Computed values

compound  case  method  remark  C 1s core-level shift (CLS) from the line of C with bonds to 2 O and to C in gas-phase AcOH [eV]
α-cristobalite SiO₂(101) surface with 2.4 OSi(CH3)3 and 2.4 OH groups per nm²  C atom (in a molecule with no bond to the surface; bonded to 2 O and C) of intact adsorbed acetic acid, adsorbate coverage of 0.61 per nm²  PBEsol ΔSCF on r2SCAN+rVV10 geometries  not checked against measurements; one of several forms of this termination; at best metastable, as a reacted form is lower; less sure, as electrons probably drifted into a level that the hole pulls down  -1.10